HSE06 on r²SCAN geometries run on non-crystalline In–Ga–Zn oxide with [In]:[Ga]:[Zn] = 3:2:1, In atom (bonded to 6 O; 3.77 Å from the defect) at an O vacancy holding one H (charge +1; as H on metal; the missing O was bonded to 1 In, 1 Ga and 1 Zn; nearest metals Ga at 1.8 Å, In at 2.1 Å, Zn at 2.3 Å, Ga at 3.1 Å and In at 3.7 Å) (remark: such values missed their lab check, which had only other elements; a learned potential made the glass) finished: indium-115 quadrupolar coupling C_Q = -105 MHz
DFT-r2SCAN run on amorphous InGaO_x (In/Ga = 2/1), In atom (bonded to 6 O; 2.96 Å from the defect) at an O vacancy holding two H (charge 0; as two H on metals; the missing O was bonded to 1 In and 2 Ga; nearest metals Ga at 1.9 Å, Ga at 2.0 Å, In at 2.5 Å, In at 3.1 Å and In at 3.3 Å) (remark: such values missed their lab check, which had only other elements; a learned potential made the glass) finished: indium-115 quadrupolar coupling C_Q = 188 MHz, quadrupole asymmetry parameter η = 0.23
DFT-r2SCAN run on underdense amorphous InGaZnO4 of density 4.75 g/cm³, In atom (bonded to 4 O; to 5 O without the defect; 2.48 Å from the defect) at an O vacancy (charge +2; the missing O was bonded to 1 In and 3 Zn; nearest metals Zn at 2.0 Å, Zn at 2.5 Å, In at 2.5 Å, Zn at 2.9 Å and Zn at 3.2 Å) (remark: such values missed their lab check, which had only other elements; a learned potential made the glass) finished: indium-115 quadrupolar coupling C_Q = 242 MHz, quadrupole asymmetry parameter η = 0.70
DFT-r2SCAN run on amorphous InZnO_x (In/Zn = 5/1), In atom (neighbours O at 2.08, 2.13, 2.17 and 2.20 Å; H at 1.86 Å; nearest metal In at 3.15 Å; 1.86 Å from the defect) at an O vacancy holding one H (charge +1; as H on metal; the missing O was bonded to 3 In; nearest metals In at 2.0 Å, In at 2.0 Å, In at 2.2 Å, Zn at 3.3 Å and In at 3.6 Å) (remark: such values missed their lab check, which had only other elements; a learned potential made the glass) finished: indium-115 quadrupolar coupling C_Q = 151 MHz, quadrupole asymmetry parameter η = 0.60
HSE06 on r²SCAN geometries run on amorphous In-Ga oxide (In:Ga = 1:2), In atom (bonded to 6 O at 2.11 to 2.29 Å), defect-free, quenched sample 7 (remark: such values missed their lab check, which had only other elements; a learned potential made the glass) finished: indium-115 quadrupolar coupling C_Q = 112 MHz
HSE06 on r²SCAN geometries run on amorphous InZnO_x (In/Zn = 1/3), In atom (bonded to 5 O; 3.45 Å from the defect) at an O vacancy with one H 2.5 Å away (charge -1; as H on metal; the missing O was bonded to 1 In and 3 Zn; the metals nearest to the vacant site are Zn at 1.5 Å, Zn at 1.7 Å, In at 2.1 Å, Zn at 2.1 Å and Zn at 3.1 Å) (remark: such values missed their lab check, which had only other elements; a learned potential made the glass; it may ionize in a larger cell; metals trap two of the electrons, and in HSE06 such forms are almost never as stable as charge +1) finished: indium-115 quadrupolar coupling C_Q = 210 MHz
DFT-r2SCAN run on non-crystalline In–Ga–Zn oxide with [In]:[Ga]:[Zn] = 10:1:1, In atom (bonded to 5 O at 2.05 to 2.23 Å), quenched, defect-free, sample ID 6 (remark: such values missed their lab check, which had only other elements; a learned potential made the glass) finished: indium-115 quadrupolar coupling C_Q = 330 MHz, quadrupole asymmetry parameter η = 0.65
HSE06 on r²SCAN geometries run on amorphous In-Zn oxide (In:Zn = 1:1), In atom (bonded to 6 O at 2.12 to 2.42 Å), defect-free, quenched sample 5 (remark: such values missed their lab check, which had only other elements; a learned potential made the glass) finished: indium-115 quadrupolar coupling C_Q = -61 MHz
DFT-r2SCAN run on non-crystalline In–Ga–Zn oxide with [In]:[Ga]:[Zn] = 3:1:1, In atom (bonded to 5 O; 3.32 Å from the defect) at interstitial H (charge +1; as a hydroxyl; nearest metals In at 2.6 Å, Ga at 2.7 Å, In at 2.7 Å, In at 2.9 Å and In at 3.0 Å) (remark: such values missed their lab check, which had only other elements; a learned potential made the glass) finished: indium-115 quadrupolar coupling C_Q = 161 MHz, quadrupole asymmetry parameter η = 0.40
DFT-r2SCAN run on non-crystalline In–Ga–Zn oxide with [In]:[Ga]:[Zn] = 2:1:3, In atom (bonded to 6 O; 3.98 Å from the defect) at an O vacancy holding one H (charge -1; as H on metal; the missing O was bonded to 1 In and 3 Zn; nearest metals In at 1.6 Å, Zn at 2.0 Å, Zn at 2.0 Å, Zn at 2.2 Å and Zn at 3.1 Å) (remark: such values missed their lab check, which had only other elements; a learned potential made the glass; it may ionize in a larger cell; metals trap two of the electrons, and in HSE06 such forms are almost never as stable as charge +1) finished: indium-115 quadrupolar coupling C_Q = 142 MHz, quadrupole asymmetry parameter η = 0.04
HSE06 on r²SCAN geometries run on amorphous In-Ga oxide (In:Ga = 1:5), In atom (bonded to 6 O; 3.60 Å from the defect) at interstitial H (charge -1; as H on metal; nearest metals Ga at 1.5 Å, In at 2.3 Å, Ga at 2.3 Å, Ga at 3.5 Å and Ga at 3.5 Å) (remark: such values missed their lab check, which had only other elements; a learned potential made the glass; usually not the lowest form at this charge; includes a lasting rearrangement of the glass) finished: indium-115 quadrupolar coupling C_Q = 265 MHz
HSE06 on r²SCAN geometries run on non-crystalline In–Ga–Zn oxide with [In]:[Ga]:[Zn] = 4:1:1, In atom (bonded to 5 O at 2.03 to 2.47 Å), quenched, defect-free, sample ID 6 (remark: such values missed their lab check, which had only other elements; a learned potential made the glass) finished: indium-115 quadrupolar coupling C_Q = -425 MHz